{"compound": "monoclinic Tl2NpCl6", "space_group": "P2_1/c, monoclinic", "method": "r2SCAN+rVV10", "effective electron mass at 19° to the [101] direction [m0]": 11, "electron effective mass along the b axis [m0]": 13, "effective electron mass at 16° to the [10−1] direction [m0]": 15}
{"compound": "NaLi2IBr2", "space_group": "Cmc21", "method": "r2SCAN+rVV10", "electron effective mass along the b axis [m0]": 0.37, "conduction-band effective mass along c [m0]": 0.38, "me* along a [m0]": 0.40}
{"compound": "orthorhombic K5AgO2Cl2", "space_group": "Cmmm, orthorhombic", "method": "r2SCAN+rVV10", "me* along a [m0]": 0.40, "conduction-band effective mass along c [m0]": 0.69, "electron effective mass along the b axis [m0]": 0.84}
{"compound": "triclinic Cu3(P2O7)2", "space_group": "P-1, triclinic", "method": "DFT (r2SCAN)", "effective electron mass at 22° to the [1−10] direction [m0]": 11, "effective electron mass at 2° to the [01−1] direction [m0]": 33}